| compound | space group | system | functional | crystallographic density Dx [g/cm3] | mean distance to the closest neighbouring atom [angstrom] |
|---|---|---|---|---|---|
| Ga2SeS | P-3m1 | P-3m1 order with 0% unlike pairs | PBE+D3(BJ) | 4.489 | 2.418 |